{"compound": "InGaZnO4 (amorphous, quench rate = 270 K/ps)", "system": "O atom (bonded to 1 In and 2 Ga; 2.44 Å from the defect) at interstitial H (charge +1; as a hydroxyl; nearest metals Ga at 2.3 Å, Ga at 2.5 Å, In at 3.2 Å, Ga at 3.4 Å and In at 3.5 Å)", "method": "DFT (r2SCAN)", "remark": "such values missed their lab check; a learned potential made the glass; includes a lasting rearrangement of the glass", "¹⁷O NMR quadrupolar coupling parameter C_Q [MHz]": 4.80, "quadrupolar asymmetry parameter ηQ": 0.77}
{"compound": "GaN", "system": "Al incorporated on the Ga sublattice (Al_Ga), neutral, defect concentration 1 × 10²⁰ cm⁻³", "method": "PBEsol (partly with r²SCAN force constants) + T-matrix and Boltzmann transport", "remark": "the same calculation in r2SCAN missed its lab check", "κL (⊥ c, 300 K) [W/m·K]": 167, "κph(300 K) along c [W/m·K]": 160}
{"compound": "pair of W(110) electrodes separated by amorphous Al2O3", "system": "O atom (bonded to 3 Al at 1.78 to 1.88 Å; 5.2 Å into the amorphous Al2O3 from the electrode's outer plane) in a stack", "method": "PBEsol ΔSCF on r²SCAN geometries", "remark": "atoms' shifts narrowly missed their lab check; one small model of the interface; the stack has a lower, rebuilt form; the shift's zero is unsure by a few tenths of an eV", "O 1s binding energy shift relative to the average in amorphous Al2O3 at 3 to 5.5 Å from the metal [eV]": 0.55, "initial-state O 1s binding-energy shift, referenced to the average in the a-Al2O3 at 3–5.5 Å from the metal [eV]": 0.32, "electronic relaxation contribution to the O 1s BE shift vs. the average over oxygen atoms 3 to 5.5 Å from the metal in amorphous Al2O3 [eV]": 0.23}
{"compound": "[In(H3SiO4)(OH)(H2O)4]+ (solvent: water)", "system": "octahedral, singlet, ligand bound by 1 O, protonated at O ×3; ligand, in any protonation state: silicate", "method": "B3LYP-D4/C-PCM with 12 explicit outer waters", "average distance between In and the ligand's coordinating O [Å]": 2.116, "average In–OH bond length [Å]": 2.112, "average In–O distance to the coordinated water molecules [Å]": 2.253, "total number of HBs donated to the outer solvating waters": 9, "number of H-bonds accepted from outer-shell waters": 6}
{"compound": "monoclinic HfO2", "space_group": "#14", "system": "interstitial Ti (Ti_i), spin magnetic moments of 0 and 1 μB in charge states +2 and +1, respectively", "method": "hybrid DFT (HSE06)", "remark": "the spin is unsure; a lower electronic state was found; such values missed their lab check", "Franck–Condon relaxation energy in charge state +2 after a vertical transition from charge state +1 [eV]": 0.86, "S (q = +2, from the q = +1 geometry)": 19, "effective harmonic phonon energy of the q = +2 potential energy curve in the +2/+1 configuration coordinate diagram [meV]": 37, "Franck–Condon relaxation energy in charge state +1 after a vertical transition from charge state +2 [eV]": 0.85, "S (q = +1, from the q = +2 geometry)": 19, "effective harmonic phonon energy of the q = +1 potential energy curve in the +2/+1 configuration coordinate diagram [meV]": 36}
{"compound": "gas-phase formation of SiHCl3 and SiH3SiH2Cl from SiCl4 and Si2H6 via ligand exchange", "method": "ωB97X-D3(BJ)", "entropy change of the reaction at 298 K and 1 bar [J/(mol K)]": 30.5, "zero-point vibrational energy contribution to the heat of reaction [kJ/mol]": 3.6}
{"compound": "amorphous HfO2 on amorphous InGaZnO4", "system": "O atom (bonded to 1 H at 0.97 Å and 2 In at 2.11 to 2.14 Å; bonded to the added H; 5.0 Å into the amorphous InGaZnO4 from the interface) at interstitial H (charge +1; 5.8 Å into the amorphous InGaZnO4 from the interface) in a stack", "method": "r²SCAN ΔSCF on HSE06 geometries", "remark": "atoms' shifts narrowly missed their lab check; one small model of the interface; includes a wider rearrangement of the stack", "ΔBE(O 1s) vs. the interior mean of defect-free amorphous InGaZnO4 [eV]": 1.17}
{"compound": "[Co(HO2)(H2O)5]⁺(aq) + HO2⁻(aq) ⇌ [Co(HO2)2(H2O)3](aq) + 2 H2O", "system": "ligand, in any protonation state: peroxide", "method": "r²SCAN-D4/SMD//B3LYP-D4 with 12 explicit outer waters", "remark": "the same calculation in ωB97M-V/SMD missed its lab check; the method's mean absolute error on like measurements is 1.9 log units", "log stability constant (log₁₀ K) at 25 °C": 1.9}
{"compound": "gas-phase dissociative ionization e⁻ + Rh(C5Me5)(cod) → Rh(C5Me5)⁺ + cod + 2 e⁻", "system": "cod: 1,5-cyclooctadiene", "method": "B2GP-PLYP-D3(BJ)//ωB97X-D3(BJ)", "remark": "not checked against measurements", "thermodynamic threshold (T = 0 K) [eV]": 9.89}
{"compound": "Al substituting for one Si atom at a depth of 5.1 Å in Si-terminated PtSi(011)", "system": "indices refer to a cell with b < a < c", "method": "r²SCAN+rVV10 on rescaled rev-vdW-DF2 geometries", "remark": "the same calculation in rev-vdW-DF2 missed its lab check on pure metals", "Al_Si defect formation energy with chemical potentials from solid Al and solid Si [eV]": -0.89}
{"compound": "polar orthorhombic (Pca21) ZrO2 with Gd on 6.25% of the cation sites and compensating vacancies on 1.56% of the O sites", "system": "(001) film at 0% biaxial strain, one quasi-random Zr30Gd2O63 cell", "method": "r²SCAN+rVV10", "average Bader charge of Gd [e]": 2.21, "average Bader charge of Zr [e]": 2.69, "average Bader charge of O [e]": -1.35}
{"compound": "ZrO2(-111) (monoclinic phase, bare surface)", "system": "reaction Zr(tfac)2* + Htfac(g) → Zr(tfac)3* + H* (on O) (tfac = trifluoroacetylacetonate) at a top Zr atom (originally bonded to 6 O), surface unit cell of 1.33 nm²", "method": "rev-vdW-DF2//r²SCAN+rVV10", "remark": "not checked against measurements; a state may be metastable; crowded by its periodic images; the last uptake includes an O atom's return to its site", "reaction energy of the ligand's uptake [eV]": 0.02}
{"compound": "gas-phase ion-pair formation e⁻ + n-C6H14 → nBu⁺ (rearranged) + C2H5⁻ + e⁻", "system": "parent molecule: hexane", "method": "CCSD(T)//ωB97X-D3(BJ)", "remark": "not checked against measurements", "thermodynamic threshold (T = 0 K) [eV]": 11.09}
{"compound": "reactant complex of the gas-phase reaction Si(CH3)2(N(CH3)2)2 + C6H5OH → Si(CH3)2(OC6H5)(N(CH3)2) + HN(CH3)2", "system": "singlet; second reactant: a molecular model of a phenolic hydroxyl; surface modeled: an oxidised carbon mask, or a resist", "method": "ωB97X-D3(BJ)", "relative entropy at 298 K and 1 bar (vs. separated reactants) [J/(mol K)]": -173.6, "total Hirshfeld charge of the reactant 1 fragment [e]": 0.10}
{"compound": "YNi4B", "space_group": "#191", "method": "DFT-PBEsol", "lattice constant a [Å]": 4.9119, "length of lattice vector c [Å]": 6.8751}
{"compound": "gaseous Ni(dmap)2", "system": "name: bis(1-dimethylamino-2-propoxo)nickel", "method": "r²SCAN-D4//ωB97X-D3(BJ)", "remark": "not checked against measurements", "ionization energy without geometry relaxation [eV]": 5.86, "IE_ad [eV]": 5.67, "adiabatic electron affinity Eea [eV]": 0.04, "VDE (anion) [eV]": 0.56}
{"compound": "monoclinic Ga2O3", "system": "pair made of a vacancy on the O sublattice and Mg incorporated on the Ga sublattice (V_O–Mg_Ga), charge +1, on the O site with 4 Ga at 1.87 to 2.08 Å and the Ga site with 6 O at 1.94 to 2.08 Å, atom: Ga with 5 O at 1.86 to 2.05 Å, 2.3 Å from the defect", "method": "DFT (r2SCAN)", "ground-state Bader charge of Ga [e]": 1.94, "shift in the QTAIM atomic charge of Ga from its value in the defect-free crystal [e]": -0.06}
{"compound": "periodic stack of TiO2 and SnO2 (100) layers sharing one rutile lattice", "system": "alternating layers 3 and 1 cation planes thick, mechanically free", "method": "HSE06 on r²SCAN+rVV10 geometries", "remark": "not checked against measurements", "E_form from 0.75 rutile-type TiO2 + 0.25 rutile-type SnO2 [meV per formula unit]": 47.3}
{"compound": "Re at the Mo(110)/TaN(0001) coincidence interface with N-terminated WC-type TaN", "system": "most favorable segregation site, 1 solute per 1.05 nm², supercell with 15:14 surface cells, rotation angle 0.4°, in-plane strains in TaN of 1.4% and -0.7%", "method": "DFT (r2SCAN)", "remark": "an idealized interface, with no sites tried inside the TaN", "shortest Re-Mo distance from the solute [Å]": 2.67, "net Bader charge of the Re solute [e]": -0.79, "magnetic moment of the Re solute (Hirshfeld) [μ_B]": 0.00, "Voronoi cell volume of the Re solute [Å^3]": 15.7}
{"compound": "amorphous In-Ga-Zn-O (In:Ga:Zn = 10:1:1)", "system": "In atom (bonded to 6 O; 3.57 Å from the defect) at an O vacancy (charge 0; the missing O was bonded to 2 In and 1 Ga; nearest metals Ga at 1.8 Å, In at 2.1 Å, In at 2.6 Å, In at 3.1 Å and In at 3.2 Å)", "method": "DFT (r2SCAN)", "remark": "such values missed their lab check, which had only other elements; a learned potential made the glass; it may ionize in a larger cell", "¹¹⁵In quadrupole coupling C_Q (eQV_zz/h) [MHz]": -204, "quadrupolar asymmetry parameter ηQ": 0.74}
{"compound": "amorphous In-Zn-O with In:Zn = 2:1", "system": "In atom (neighbours O at 2.12, 2.14, 2.16 and 2.20 Å; nearest metal Zn at 2.88 Å; 2.07 Å from the defect) with the most spin in its sphere at an O vacancy (charge +1; the missing O was bonded to 1 In and 2 Zn; nearest metals Zn at 1.8 Å, In at 2.1 Å, Zn at 2.5 Å, In at 3.5 Å and In at 3.5 Å)", "method": "HSE06 on r²SCAN geometries", "remark": "a learned potential made the glass; this form is never the stable one in HSE06", "spin-up minus spin-down s-electron count in the atomic PAW sphere [electrons]": 0.093, "spin-up minus spin-down p occupancy of the atom's PAW sphere [electrons]": 0.087, "net spin of d character in the atom's projector augmented-wave sphere [electrons]": 0.011}
{"compound": "gaseous Cu(thd)", "system": "thd: 2,2,6,6-tetramethyl-3,5-heptanedionato", "method": "ωB97M-V//PBE0-D3(BJ)", "ground-state multiplicity": 1}
{"compound": "hydroxylated α-cristobalite SiO2(101) (4.9 OH/nm², single silanols)", "system": "etch step (*O)3Si(NH2) + HF(g) → (*O)2SiF(NH2) + *OH (HF breaking the Si-O back bond), 1.63 nm² supercell", "method": "r²SCAN+rVV10", "remark": "this method missed its lab check on barriers; a higher saddle may lie on the way", "ΔE‡ relative to the adsorbed reactants [eV]": 1.47, "barrier height relative to the separated reactants [eV]": 0.60, "back-reaction barrier [eV]": 0.44}
{"compound": "clean AlN(10-10)", "system": "N atom (bonded to 2 H and C, and to Al of the surface; donating an H bond to N) of intact adsorbed aniline, adsorbate coverage of 1.08 per nm²", "method": "PBEsol ΔSCF on r²SCAN+rVV10 geometries", "remark": "not checked against measurements", "N 1s XPS chemical shift vs. N bonded to 2 H and C in gas-phase aniline (C6H5NH2) [eV]": 0.44}